Calculated properties

| crystal | space group | system | method | remark | result | observed |
|---|---|---|---|---|---|---|
| monoclinic Sb4S2Te3Se | Pm, no. 6 | - | rVV10 | - | incompressibility 35 GPa | - |
| cubic RuPt3 | Pm-3m, no. 221 | - | v2-sregTM | - | computed electronic band gap 0.00 eV | - |
| tetragonal thallium(III) phosphate | I-4, no. 82 | - | DFT (PBEsol) | - | calculated density 4.809 g/cc; average nearest-neighbor distance ⟨dNN⟩ 1.651 angstrom; lattice constant a 5.393 angstrom; lattice parameter c 7.108 angstrom; average distance from the Tl site to its 4 nearest neighbors 2.137 angstrom | - |
| orthorhombic CoNi2RhAl4 | Pmmm, no. 47 | - | HSE06 hybrid DFT | - | Debye characteristic temperature from elastic data 541.1 K | - |
| orthorhombic copper zinc silicon sulfide | Pmn21, no. 31 | -1.5% biaxial strain in the (001) plane | DD-RSH-CAM | - | computed lowest direct bandgap 3.388 eV | unstrained Cu2ZnSiS4 (wurtz-stannite, Pmn21): smallest direct gap = 3.32 eV (300 K) |
| orthorhombic Sr4SbCl5 | Immm, no. 71 | - | rMS-RPBEl | doubtful | average electron effective mass 0.47 mₑ | - |
| tetragonal CoAg5 | P4/mmm, no. 123 | - | r2SCAN meta-GGA | - | volume 16.3 Å³ per atom | - |
| NiAs-type palladium monotelluride | - | -1.2% biaxial strain in the (10-10) plane | r2SCAN meta-GGA | - | computed electronic band gap 0.00 eV | unstrained PdTe (NiAs type, P63/mmc): band gap = 0 eV (a metal, no gap) |
| Ta4Nb4CoRu | Cmmm | - | PET-OMat-S (machine-learned potential) | - | formation energy from the elements -0.13 eV/atom | - |
| α-calcium fluoride | - | +1% biaxial strain in the (110) plane | PET-OMat-S (machine-learned potential) | - | lattice thermal conductivity (κxx + κyy + κzz)/3 at 300 K 6.067 W/m-K; direction-averaged lattice contribution to the thermal conductivity at 300 K with every element isotopically pure 6.086 W/m-K | unstrained CaF2 (cubic, Fm-3m): thermal conductivity = 10 W/(m K) |
| Li2BaBiP | I4mm | - | r2SCAN meta-GGA | - | formation energy from the elements -0.85 eV/atom | - |
| Mg2YAg3 | P4/mmm | - | HSE12s | - | density of states within about 0.2 eV of the Fermi energy 0.414 states/eV per atom | - |
| BaCaAg2Te2F2 | P4mm | at 2 GPa | MN15-L | - | computed lowest direct bandgap 1.682 eV | - |
| Cu10InSn | C2/m | -2.4% biaxial strain in the (010) plane, other dimensions held | r2SCAN meta-GGA | - | lowest Γ-point phonon frequency excluding acoustic modes (imaginary reported as negative) 48.15 cm^-1 | - |
| orthorhombic SbNbO4 | Cmc21, no. 36 | +1.6% biaxial strain in the (001) plane | HSE06 hybrid DFT | without LO-TO splitting | highest-frequency Γ mode without LO–TO splitting 898 cm^-1 | - |
| monoclinic MgBi2F8 | C2/m, no. 12 | - | rVV10 | - | formation energy from the elements -2.86 eV/atom | - |
| CaVNiAs2 | I-4m2 | on the lattice of SrVNiAs2 | DFT (PBEsol) | without LO-TO splitting | highest-frequency Γ mode without LO–TO splitting 309 cm^-1 | - |
| monoclinic MgV2Cl6 | C2/m, no. 12 | - | r2SCAN+D3(BJ) | not the ground state; doubtful | average electron effective mass 1.95 mₑ | - |
| cubic Ba2YAuO6 | Fm-3m, no. 225 | - | r2SCAN meta-GGA | - | volume 14.8 Å³ per atom | - |
| rhombohedral Al5AsSb4 | R3m, no. 160 | at 6 GPa | HSEsol | - | computed lowest direct bandgap 1.352 eV | - |
| hexagonal V2GaN | P63/mmc, no. 194 | - | DFT (PBEsol) | - | formation energy from the elements -0.90 eV/atom | - |
| tetragonal ZrTi2Ga4 | I4/mmm, no. 139 | - | SCAN | - | density of states within about 0.2 eV of the Fermi energy 0.613 states/eV per atom | - |
| half-Heusler MnCoTe | - | - | r2SCAN meta-GGA | without LO-TO splitting | highest-frequency Γ mode without LO–TO splitting 240 cm^-1 | - |
| tetragonal Cu5SbTe2 | I4/mmm, no. 139 | on the lattice of Ni5SbTe2 | r2SCAN+rVV10 | without LO-TO splitting | highest-frequency Γ mode without LO–TO splitting 222 cm^-1 | - |
| tetragonal ScAlN2 | P4/mmm, no. 123 | -1.2% biaxial strain in the (001) plane | PET-MAD-S 1.6 (machine-learned potential) | - | volume 9.8 Å³ per atom | - |
| cubic TiNi2 | Fd-3m, no. 227 | - | r2SCAN meta-GGA | - | calculated density 7.479 g/cc; average nearest-neighbor distance ⟨dNN⟩ 2.485 angstrom; lattice constant a 6.646 angstrom; average distance from the Ni site to its 6 nearest neighbors 2.350 angstrom | - |
| tetragonal BeLiAgGeS4 | I-4, no. 82 | - | CAM-B3LYP+SOC | - | computed electronic band gap 5.27 eV | - |
| tetragonal ZrTiCo2Cu2In2 | P-4m2, no. 115 | - | HSE12s+SOC | - | computed electronic band gap 0.00 eV | - |
| tetragonal La3Ga2 | I4/mmm, no. 139 | - | DFT (PBEsol) | - | volume 26.8 Å³ per atom | - |
| trigonal InAl5As3P3 | P3m1, no. 156 | - | DFT (PBEsol) | - | volume 22.4 Å³ per atom | - |
| tetragonal K2NbO3F | I4mm, no. 107 | - | r2SCAN meta-GGA | - | low-frequency dielectric constant 136.7 | - |
| tetragonal BeCu2Cl4 | I-42m, no. 121 | at 16 GPa | PET-OMat-S (machine-learned potential) | - | lowest Γ-point phonon frequency excluding acoustic modes (imaginary reported as negative) 12.30 cm^-1 | - |